When the reaction Cd* + F* + H(Me2amd)(g) → Cd(Me2amd)* + HF(g) (Me2amd = N,N'-dimethylacetamidinate) at a top Cd atom (originally bonded to 7 F) on (111)-oriented CdF₂ surface (in-plane supercell area: 1.50 nm2) is calculated with r2SCAN+rVV10 (remark: not checked against measurements; a state may be metastable), the ligand uptake energy (negative = exothermic) is 0.15 eV. We ran DD-PBE0 on HSE06 geometries on a complex of a N-on-P substitution and a Si-on-Ga substitution in gallium(III) phosphide (GaP) (charge 0, spin 1/2, about Cs symmetry, nucleus: N with 1 Si at 1.83 Å and 3 Ga at 2.12 to 2.14 Å, part of the defect, 1.83 Å from the atom with the most spin) (remark: probably depends on the cell's size) and found that its isotropic part of the nitrogen-14 hyperfine tensor is 201 MHz, its ¹⁴N dipolar HFCC A_dip (A∥ = A_iso + 2A_dip) is 0.27 MHz, its C_Q(¹⁴N) is 0.56 MHz and its ∫(ρ↑ − ρ↓) dV over the atom's Voronoi cell is 0.081 electrons. When the ligand transfer F* + TiCl4 → Cl* + TiFCl3, which hands Cl to the added Zr atom (originally bonded to 6 F; already with 2 Cl in place of as many F) on β-ZrF4(100) with one added ZrF4 unit (1.54 nm² cell) is calculated with r2SCAN+rVV10 (remark: other bonds change too), the zero-point vibrational energy correction to the overall reaction energy, separated reactants to separated products is 0.00 eV. We ran DD-PBE0 on HSE06 geometries on a complex of a Zr-on-Y substitution and an Y-site vacancy in cubic yttrium(III) oxide [Ia3̄] (charge -1, spin 1/2, on the Y site with 6 O at a mean 2.28 Å and the Y site with 6 O at a mean 2.28 Å, about C1 symmetry, nucleus: O with 3 Y at 2.15 to 2.20 Å, 3.19 Å from the atom with the most spin) (remark: this charge is never the stable one) and found that its isotropic hyperfine parameter a for ¹⁷O is -3.01 MHz, its ¹⁷O anisotropic HFCC A_aniso (A∥ = A_iso + 2A_aniso) is -3.57 MHz, its ¹⁷O nuclear quadrupole coupling e²Qq/h is -1.43 MHz and its ∫(ρ↑ − ρ↓) dV over the atom's Voronoi cell is 0.020 electrons. When gaseous Co(allyl)(CO) (name: (allyl)(carbonyl)cobalt) is calculated with binary-encounter-Bethe (BEB) theory on G0W0 levels//ωB97X-D3(BJ) (remark: not checked against measurements), the total electron ionization cross section at 50 eV is 14.2 Å², the total electron ionization cross section at 70 eV is 15.3 Å², the total electron ionization cross section at 100 eV is 15.3 Å², the total electron ionization cross section at 200 eV is 13.0 Å², the total electron ionization cross section at 500 eV is 8.19 Å² and the total electron ionization cross section at 1000 eV is 5.14 Å². We ran r2SCAN with half a core hole on an O atom (neighbours Ga at 1.84 Å (which has 5 O), Ga at 2.09 Å (6 O), In at 2.20 Å (5 O), Ga at 2.25 Å (4 O); 2.43 Å from the defect) at an O vacancy (charge 0; the missing O was bonded to 3 Ga; nearest metals Ga at 1.5 Å, Ga at 1.7 Å, Ga at 2.3 Å, Ga at 3.1 Å and Zn at 3.1 Å) in amorphous In-Ga-Zn-O (In:Ga:Zn = 1:4:1) (remark: such values missed their lab check; a learned potential made the glass) and found that its O K-edge absorption onset shift relative to the same atom without the defect is -0.21 eV and its O K-edge XAS centroid shift vs. the same atom in the defect-free structure is -0.26 eV. When a complex of an O interstitial defect and a Sc-site vacancy in scandium trialuminide (Al₃Sc) [Pm3̄m] is calculated with PBEsol + defect scattering theory (remark: not checked against measurements), the specific residual resistivity (dilute limit) is 26.0 μΩ cm per at.%. We ran RPBE on r2SCAN geometries on vacancy-mediated Hf diffusion in Ti₂CN [I4₁/amd] (ordered alloy, substitutional on the Ti site, paired with a Ti vacancy) (remark: the same calculation in r2SCAN missed its lab check) and found that its extrinsic diffusion activation energy (fixed vacancy concentration) is 4.22 eV. We ran HISS on a complex of a Li-on-Zn substitution and a N-on-O substitution in IGZO (InGaZnO₄) [P2/m] (cations ordered, O site, first shell of 2 Ga + 2 Zn with mean distance 2.03 Å, m_tot = 0 μB at q = 0 and 1 μB at q = -1, metastable (not lowest-energy) state at q = 0) (remark: one charge is never the lowest (negative U); a lower electronic state was found; such barriers missed their lab check, and real ones can be far lower) and found that its classical barrier to electron trapping by the defect in charge state 0, from configuration-coordinate curves is 1.35 eV, its Marcus barrier for electron capture in charge state 0 is 1.85 eV, its classical h⁺ capture barrier (CCD curve crossing, q_initial = -1) is 0.04 eV and its ΔE_b for h⁺ capture (Marcus), initial charge state -1 is 0.04 eV. When the band of the antisymmetric deformation of CH3 bonded to N (mixed with the antisymmetric deformation of CH3 bonded to Si; 4 modes per cell) at the reacting site before the step O-H* + O-SiMe2(NMe2)* → (O)2SiMe2* + HNMe2 (earlier: SiMe2(NMe2)2 binds at O-H and loses NMe2 as HNMe2) on hydroxylated α-Al₂O₃(0001) (15.3 bridging OH/nm²) (slab model with a cell area of 1.4 nm²) is calculated with r2SCAN+rVV10 (remark: such values missed their lab check in r2SCAN+rVV10), the lowest harmonic frequency in the band is 1472 cm-1, the harmonic wave number of the uppermost mode in the band is 1509 cm-1, the harmonic infrared absorption frequency for surface-normal polarisation is 1500 cm-1 and the infrared absorption wavenumber (harmonic approx., in-plane field) is 1489 cm-1. We ran ωB97X-D3(BJ) on gaseous Ti(NMe2)3(OSiH3)⁺ (doublet, cation of: tris(dimethylamido)(siloxo)titanium) and found that its shortest central atom–ligand distance d(Ti–N) is 1.844 Å, its center-to-ligand d_max(Ti–N) is 2.091 Å, its internuclear separation R(Ti–O) is 1.781 Å, its minimum N-Ti-N angle is 100 degrees, its largest nitrogen–titanium–nitrogen bond angle is 116 degrees and its N-Ti-O bond angle (min.) is 105 degrees. We ran r²SCAN on an O atom (bonded to 2 Ga and 1 Zn; 3.72 Å from the defect) at interstitial H (charge -1; as a hydroxyl; nearest metals Ga at 2.4 Å, Ga at 2.4 Å, In at 2.8 Å, Ga at 2.9 Å and Ga at 3.0 Å) in amorphous In-Ga-Zn-O (In:Ga:Zn = 1:2:1) (remark: such values missed their lab check; a learned potential made the glass; it may ionize in a larger cell; metals trap two of the electrons, and in HSE06 such forms are almost never as stable as charge +1; includes a lasting rearrangement of the glass) and found that its ¹⁷O C_Q is 5.80 MHz and its electric field gradient asymmetry parameter is 0.51. We ran r²SCAN on O-vacancy defect near the interface of an amorphous ZrO₂ film on amorphous Al₂O₃ (in a-ZrO₂ 0.6 Å from interface 1, at a site bound to 3 Zr, Fermi energy at the a-ZrO₂ valence-band edge, against the isolated O₂ molecule) (remark: one site in one model; not converged with the cell's size; not checked against measurements) and found that its E_f (q = +1) is 2.64 eV. We ran rev-vdW-DF2 on the reaction Ir(EtCp)(CO)2* → Ir(EtCp)(CO)* + CO* on Ir(111) precovered with 1.9 (EtCp) per nm² (1.61 nm² cell) (remark: this method missed its lab check on clean surfaces' barriers; it binds differently on the clean surface) and found that its transition-state energy relative to that on the clean surface, both referenced to the gas phase is 0.79 eV. We ran PBEsol on Mg on Hf's site in a stack of amorphous HfO2 between Ru(0001) electrodes (2.9 Å from the electrode's outer plane at interface 1, at a site bonded to 5 O + 3 Ru, 10.5×10¹³ per cm²) (remark: one site in one model; includes a wider rearrangement of the stack; another form of the defect shifts it differently; only its sign was checked against measurements) and found that its change in the barrier to electrons at the gate electrode (positive when the effective work function goes up) is 0.47 eV. When the elementary step CHCHCCHCH* + * → CHCHCCHC* + H* on NiAl(100) with Al termination is calculated with harmonic transition-state theory on r2SCAN+rVV10//rev-vdW-DF2 (remark: the same calculation in rev-vdW-DF2 missed its lab check on barriers), the log10 of the rate constant of the forward reaction in s⁻¹ at 200 °C is -8.4, the log10 of the rate constant of the forward reaction in s⁻¹ at 300 °C is -4.6, the log10 of the rate constant of the forward reaction in s⁻¹ at 400 °C is -1.9 and the 300 °C reverse rate constant per site at unit coverages, log10(k/s⁻¹) is 2.7. When the dissociation of adsorbed SiBr₃N(CH₃)₂ to adsorbed N(CH₃)₂ and SiBr₃ on Si-terminated HfSi(210) (lattice constants b < c < a) is calculated with rev-vdW-DF2 (remark: not checked against measurements), the ΔE_rxn (species adsorbed separately) is -1.46 eV. We ran LAK on r2SCAN geometries on an O atom (neighbours Ga at 1.86 Å (which has 4 O), Ga at 1.89 Å (4 O), Ga at 1.98 Å (3 O); 3.29 Å from the defect) at an O vacancy (charge 0; the missing O was bonded to 2 In, 1 Ga and 1 Zn; nearest metals In at 1.7 Å, Ga at 1.8 Å, In at 2.7 Å, Zn at 2.7 Å and Ga at 3.6 Å) in amorphous In-Ga-Zn-O (In:Ga:Zn = 3:1:2) (remark: such values missed their lab check; a learned potential made the glass) and found that its ¹⁷O C_Q is 4.46 MHz and its electric field gradient asymmetry parameter is 0.49. When the prereaction complex for gas-phase formation of RuO(CH₃O)F₃ and HF from RuOF₄ and CH₃OH by protonolysis (in the singlet electronic state) is calculated with ωB97X-D3(BJ), the H–F distance (bond formed in the reaction) is 2.23 Å and the MBO(H–F) for the bond formed during the reaction is 0.00. We ran harmonic transition-state theory on rev-vdW-DF2 on adsorbed CH₃OH splitting into adsorbed CH₃ and OH on Ru(101̄5) predosed with 1.8 (EtCp) per nm² (periodic surface cell of 1.69 square nanometres) (remark: this method missed its lab check on clean surfaces' barriers; only an estimate, as no saddle converged) and found that its log10 of the rate constant of the forward reaction in s⁻¹ at 200 °C is 8.1, its log10 of the rate constant of the forward reaction in s⁻¹ at 300 °C is 8.9, its log10 of the rate constant of the forward reaction in s⁻¹ at 400 °C is 9.5 and its 300 °C reverse rate constant per site at unit coverages, log10(k/s⁻¹) is -3.9. We ran TASK on r2SCAN geometries on In:CdS in the wurtzite (P6₃mc) structure at [In] = 2.8×10²⁰ cm⁻³, i.e. 1.39% of the Cd sites (without spin-orbit coupling, r2SCAN+rVV10 cell size and shape kept as before doping, periodically spaced neutral dopants) (remark: the same calculation in HSE06 missed its lab check) and found that its Fermi energy measured from the top of the valence band is 3.240 eV, its increase in the optical gap ΔE_g,opt is 0.547 eV, its electron optical mass is 0.373 m_0 and its bare plasma frequency ω_p is 1.01 eV. When a regular O atom near the interface of SiO2 on Si0.75Ge0.25(001) strained to Si (0.3 Å into the Si0.75Ge0.25 from interface 1, total charge +1, reaction: H in a bond of the channel → H on the interface's O) is calculated with HISS (remark: one path at one site in one model; more than one step, with one saddle converged; not checked against measurements), the ΔE‡ (forward) is 1.90 eV and the barrier height for the reverse reaction is 1.69 eV. When amorphous In-Ga-Zn-O (In:Ga:Zn = 1:1:4) (defectless) is calculated with r2SCAN ΔSCF (remark: such values missed their lab check; a learned potential made the glass), the change in the mean binding-energy difference O 1s minus Ga 2p relative to crystalline β-Ga₂O₃, mean over 6 quenched samples is -0.22 eV, the ΔΔE_B(O 1s − Ga 2p), site mean, relative to crystalline β-Ga₂O₃, minimum of 6 quenched samples is -0.42 eV, the change in the mean O 1s − Ga 2p binding-energy difference relative to crystalline β-Ga₂O₃, highest of 6 quenched samples is -0.14 eV, the 1 × standard deviation of the change in the average binding-energy difference, O 1s minus Ga 2p, over 6 melt-quenched models is 0.11 eV, the ensemble-mean change over 6 quenched samples in the average O 1s minus In 3d binding-energy separation relative to crystalline In₂O₃ is 0.14 eV and the ΔΔE_B(O 1s − In 3d), atom-averaged, relative to crystalline In₂O₃, lowest of 6 quenched samples is 0.05 eV. When O on N's site next to a vacancy of B in BN [F-43m] (charge +1, spin 3/2, about C3v symmetry, nucleus: N with 3 B at 1.53 Å, with the most spin, mean of 3 alike) is calculated with PBEsol on HSE06 geometries (remark: a state with opposed spins is lower; not HSE06's ground state), the isotropic part of the nitrogen-14 hyperfine tensor is 9.19 MHz, the ¹⁴N dipolar HFCC A_dip (A∥ = A_iso + 2A_dip) is 9.78 MHz, the C_Q(¹⁴N) is 1.70 MHz and the ∫(ρ↑ − ρ↓) dV over the atom's Voronoi cell is 0.577 electrons.